First-principles data

Compound & Symmetry & Case & Theory & Result \\
\hline
Y$_{3}$ScAl$_{4}$ (110) surface & P4/mmm & 9.9 Å thick & hybrid DFT (HSE06) & theoretical bandgap 0.00 eV \\
Zn$_{6}$S$_{4}$SeTe & Cm & neutral sulfur monovacancy (VS) (site 2 of 4), 36-atom supercell, referenced to the pure elements & DFT (PBEsol) & ΔE$_{f}$ 3.88 eV \\